TiRuTe (F-43m) / rSCAN / mean electron mass: 0.64 electron masses
Li2PbMgP2O8 (P-3) / DFT (LDA) / mean electron mass: 0.72 electron masses
CaSrLi<sub>8</sub>B<sub>4</sub>O<sub>12</sub> (P2/m, no. 10) / PBE+D3(BJ) / mean electron mass: 0.60 electron masses
AlInMg<sub>3</sub>O<sub>6</sub> (R3m, no. 160) / revPBE / mean electron mass: 0.37 electron masses
rosiaite-type lead metaantimonate / r2SCAN+rVV10+SOC / mean electron mass: 0.41 electron masses
InGa2P3 (R3), at 3 GPa / TASK / mean electron mass: 0.19 electron masses
Al<sub>2</sub>YN<sub>3</sub> (C2/c, no. 15) / DFT-PBEsol (remark: doubtful) / mean electron mass: 0.39 electron masses
FeAsS (P21/c), +2% biaxial strain in the (100) plane / DFT-PBE (remark: doubtful) / mean electron mass: 3.06 electron masses